- Ge₃Si (space group #115): MS2 formation enthalpy 0.0 eV per atom